First-principles data

Within r²SCAN, Nb4VMo in P-3m1 is found to have a resistivity from phonons at 300 K (in the basal plane) of 28.21 μΩ cm, a resistivity from phonons at 300 K (along c) of 26.38 μΩ cm, an electron-phonon coupling constant λ of 1.139 and an electrons' mean free path at 300 K of 2.614 nm.
tetragonal SnIn2AgSr in I4mm was studied in r²SCAN, where its resistivity from phonons at 300 K (in the basal plane) equals 11.67 μΩ cm, its resistivity from phonons at 300 K (along c) equals 65.51 μΩ cm, its electron-phonon coupling constant λ equals 0.237 and its electrons' mean free path at 300 K equals 19.59 nm.
hexagonal Cu3Pt2Ba in P6/mmm was studied in r²SCAN, where its resistivity from phonons at 300 K (in the basal plane) equals 20.48 μΩ cm, its resistivity from phonons at 300 K (along c) equals 10.11 μΩ cm, its electron-phonon coupling constant λ equals 0.286 and its electrons' mean free path at 300 K equals 11.85 nm.
Within r²SCAN, ZrTiSi in P-62m is found to have a resistivity from phonons at 300 K (in the basal plane) of 73.90 μΩ cm, a resistivity from phonons at 300 K (along c) of 17.66 μΩ cm, an electron-phonon coupling constant λ of 0.213 and an electrons' mean free path at 300 K of 6.972 nm.